Simulation summary

Q: What does optB88-vdW give for hexagonal Nb₃W₂Si₃ (P6₃/mcm, no. 193) (in the unit cell of Zr₃W₂Si₃)?
A: The density of states within about 0.4 eV of the Fermi level is 0.774 states/eV per atom.

Q: What does MEAM (force field) give for CuAu-type PtNi (at 4 GPa)?
A: The lowest optical phonon at the zone centre (negative if imaginary) is 191.4 cm⁻¹.

Q: What does PET-MAD-S 1.6 (machine-learned potential) give for a two-dimensional crystal of SnZnSSe (+2% in-plane uniaxial strain perpendicular to the shortest lattice vector, other dimensions fixed) (remark: doubtful: it relaxed to a cell whose proportions differ from the given one's by over 8%)?
A: The energy relative to the unstrained cell is 0.406 meV/atom and the uniaxial stress, positive in tension is 0.119 N/m.

Task: estimate the PBEsol result for rock-salt PbTe (Fm-3m, no. 225) (at 2 GPa).
Answer: lattice constant a 6.356 Å, density 8.661 g/cm³, mean distance to the nearest neighbour 3.178 Å, shortest distance from Pb to its first shell of neighbours 3.178 Å, longest distance from Pb to its first shell of neighbours 3.178 Å and change in volume -3.995 %
Experimentally, PbTe (Fm-3m) at ambient pressure has a = 6.462 Å (298 K) and a density of 8.16 g/cm³ (given as specific gravity).

Q: What does PBE give for orthorhombic Nb₃Ni₄C₇ (Cmcm, no. 63)?
A: The volume is 9.6 Å³/atom.

Q: What does PBEsol give for orthorhombic MgZnSiO₄ (Imma, no. 74)?
A: The formation energy is -2.45 eV/atom.

Q: What does PBEsol give for WGeO4 (P4/mmm)?
A: The density of states within about 0.2 eV of the Fermi level is 0.530 states/eV per atom.

Q: What does LDA give for monoclinic Fe₂Pt₂PdNi (Cm, no. 8) ([100] axis strained uniaxially by +3.6%)?
A: The volume is 13.0 Å³/atom.

Q: What does PBE+D3(BJ) give for Mo4SSe4Te3 (P3m1) (+1% biaxial strain in the (0001) plane)?
A: The lattice constant a is 3.375 Å, the lattice constant c is 25.91 Å, the density is 7.241 g/cm³, the mean distance to the nearest neighbour is 2.565 Å, the shortest distance from S to its first shell of neighbours is 2.435 Å and the longest distance from S to its first shell of neighbours is 2.435 Å.

Task: estimate the PBEsol result for ZrTiVN3 (P3m1) (+0.8% uniaxial strain along [1-100]).
Answer: density of states within about 0.2 eV of the Fermi level 0.499 states/eV per atom, energy relative to the unstrained cell 0.741 meV/atom and uniaxial stress, positive in tension 3.014 GPa

Q: What does PBEsol give for tetragonal Cd₂PtZn (P4/mmm, no. 123) (-3.6% biaxial (001) strain at constant perpendicular cell length)?
A: The mean distance to the nearest neighbour is 2.765 Å, the shortest distance from Pt to its first shell of neighbours is 2.770 Å and the longest distance from Pt to its first shell of neighbours is 2.834 Å.

Task: estimate the HSE06@PBE result for rhombohedral LaYGa₂O₆ (R32, no. 155) (at 15 GPa).
Answer: computed smallest direct gap 6.017 eV